Formula & Symmetry & System & experiment & Method & Remark & Result \\
\hline
ScZnGaO₄ & R3m, rhombohedral & lattice parameters set to ScZnAlO₄ values & - & LDA & - & hole eff. mass (directional harmonic avg.) 1.982 m0 \\
Ga3AlN4 & P3m1 & - & - & PBEsol & - & static εr 10 \\
Hf₃Fe₆Sn₂C & P3̄m1, trigonal & - & - & LAK & - & ΔEf 0.7 eV atom⁻¹ \\
Mo₂PtNi & P2/m, monoclinic & - & - & PBE & - & softest optical mode frequency at q = 0 (negative if unstable) 56.89 cm^-1 \\
ordered In₀.₅Al₀.₅Sb & R3m, rhombohedral & uniaxial strain ε = -1% along [0001] & - & PBE & doubtful: the gap is so narrow that the bands may be inverted & electron effective mass m* 0.02 m0 \\
CsCl-type RuSi & Pm-3m & -2% biaxial strain in the (001) plane & unstrained RuSi (β, B2, Pm-3m): density 8.5 g/cm³ & PBEsol & - & volumetric mass density 8.904 g/cm^3; average nearest-neighbor distance 2.502 Å; distance from silicon to the closest atom in its first coordination shell 2.502 Å; longest Si–neighbour distance in the first coordination sphere 2.502 Å; strain along the (001) plane normal 1.269 % \\
TiTaVSi₆ & P2, monoclinic & - & - & rSCAN & - & density of states within about 0.2 eV of the Fermi energy 0.280 states/eV per atom \\
Mo6PtAl & Pm-3 & +1.6% biaxial strain in the (110) plane & - & PBEsol & - & elastic strain energy 10.39 meV atom⁻¹; average of the two in-plane principal stresses (tension taken as positive) 6.889 GPa \\
hcp Cu & P6₃/mmc, hexagonal & ε_biax = -1% in the (0001) plane & - & PBEsol & - & density of states within about 0.2 eV of the Fermi energy 0.322 states/eV per atom; Fermi velocity averaged over the Fermi surface 10.12 10⁵ m/s; elastic strain energy 2.659 meV atom⁻¹; average of the two in-plane principal stresses (tension taken as positive) -3.634 GPa \\
α-Ti & - & - & - & r2SCAN & doubtful & Fermi velocity averaged over the Fermi surface 3.184 10⁵ m/s \\
ordered ZnSe₀.₂₅S₀.₇₅ & P4̄3m, cubic & - & - & r2SCAN & - & static εr 9 \\
Mg₂AsI & R3m, rhombohedral & at 2 gigapascals & - & PET-OMAD-S (machine-learned potential) & - & volume 29 Å3/atom \\
GeSi7C8 & P3m1 & - & - & GFN1-xTB (tight binding) & - & electron effective mass m* 0.55 m0 \\
KNaSi₇ & P3m1, trigonal & - & - & PBE & - & volumetric mass density 2.364 g/cm^3; average nearest-neighbor distance 2.644 Å; cell parameter a 6.206 Å; lattice constant c 5.447 Å; mean radius of the first coordination shell around the silicon site 2.847 Å \\
PTaO₄ & Cmcm, orthorhombic & lattice parameters set to PVO₄ values & - & HSEsol & - & calculated band gap 0.0 eV \\
BaSr2O3 & P-3m1 & - & - & rigid-ion Morse (force field) & without LO-TO splitting & highest-frequency Γ mode without LO–TO splitting 454 cm^-1 \\